When Sr2NiO3I (P4/nmm, no. 129) is calculated with r2SCAN meta-GGA, the calculated energy gap is 0.0 eV.